DFT results

1. 4H-SiC, point defect Tc_Si, 4H polytype, charge +1, spin 1, on the quasi-cubic site of Si, about C3v symmetry, nucleus: C with 4 Si at 1.88 to 1.89 Å, 4.81 Å from the atom with the most spin, mean of 3 alike: HSE06 principal ¹³C hyperfine value (smallest in size) 0.73 MHz, principal ¹³C hyperfine value (middle in size) 0.76 MHz, principal ¹³C hyperfine value (largest in size) 1.83 MHz, core-polarization part of the isotropic ¹³C hyperfine coupling -0.19 MHz